Computed values

Nb2CoP (P21/m); r2SCAN; ρλ along the worst axis 24.7 ×10⁻¹⁶ Ω m²; spin polarization of the current 15 %
V3As2 (No. 12); r2SCAN; ρλ along the worst axis 52.5 ×10⁻¹⁶ Ω m²
Hf5MoIn2 (No. 139); r2SCAN; ρλ along the worst axis 27.4 ×10⁻¹⁶ Ω m²
Ca2Au2Hg3 (No. 65); r2SCAN; ρλ along the worst axis 20.6 ×10⁻¹⁶ Ω m²
Ni2Pt6Ga (No. 136); r2SCAN; ρλ along the worst axis 12.1 ×10⁻¹⁶ Ω m²; spin polarization of the current -2 %
YIrAl (No. 62); r2SCAN; ρλ along the worst axis 48.4 ×10⁻¹⁶ Ω m²
Zr3Cu2Al7 (No. 166); r2SCAN; ρλ along the worst axis 30.7 ×10⁻¹⁶ Ω m²
Mg2Cu2In (P4/mbm); r2SCAN; ρλ along the worst axis 15.4 ×10⁻¹⁶ Ω m²
ZrPTe (No. 129); r2SCAN+rVV10; ρλ along the worst axis 294 ×10⁻¹⁶ Ω m²
V4Mo (R-3m); r2SCAN; ρλ along the worst axis 9.46 ×10⁻¹⁶ Ω m²
CaAg2In5 (Immm); r2SCAN; ρλ along the worst axis 20.8 ×10⁻¹⁶ Ω m²
La3Cu2Au (P-3m1); r2SCAN; ρλ along the worst axis 12.0 ×10⁻¹⁶ Ω m²
BaPtAuIn (No. 160); r2SCAN; ρλ along the worst axis 39.9 ×10⁻¹⁶ Ω m²
Fe3Al (Immm); r2SCAN; ρλ along the worst axis 11.7 ×10⁻¹⁶ Ω m²; spin polarization of the current 68 %
Mn2PtAu4 (No. 12); r2SCAN; ρλ along the worst axis 13.7 ×10⁻¹⁶ Ω m²; spin polarization of the current 51 %
Ta3SiC2 (No. 194); r2SCAN; ρλ along the worst axis 11.7 ×10⁻¹⁶ Ω m²